Simulation summary

1. rutile O2Sn, In-Sb pair (In_Sn–Sb_Sn), charge +1, spin 1/2, about Cs symmetry, nucleus: Sb with 6 O at 1.96 to 2.01 Å, part of the defect, 5.08 Å from the atom with the most spin: PBEsol on HSE06 geometries quadrupole coupling eQVzz/h of ¹²¹Sb 57.1 MHz, net spin on the atom (in its Voronoi cell) 0.000 electrons
2. rutile GeO2 (space group P42/mnm, No. 136), Sb-vacancy pair (Sb_Ge–Va_Ge), charge -2, spin 1/2, about C1 symmetry, nucleus: Sb with 6 O at 1.86 to 2.04 Å, part of the defect, 4.44 Å from the atom with the most spin: DFT-HSE06 (remark: the sign means little, as η is near 1) quadrupole coupling eQVzz/h of ¹²¹Sb -160 MHz, field-gradient asymmetry η 0.97